First-principles data

Task: estimate the rev-vdW-DF2 result for Al(CH3CH(CH2)CH3)3 adsorbed on Al-terminated RuAl(100) precovered with 1.9 tmm per nm² (1.61 nm² cell, tmm: trimethylenemethane).
Answer: longest Al–C bond in the adsorbed species 2.00 Å and max. C-C bond length (adsorbate) 1.54 Å

Task: estimate the rev-vdW-DF2 result for Al(CH3)3 adsorbed on Al-terminated γ-TiAl(110) precovered with 4.4 N(CH3)2 per nm² (1.37 nm² of surface per periodic cell) (remark: an adsorbed state may be short-lived; it may split as it lands).
Answer: longest Al–C bond in the adsorbed species 1.98 Å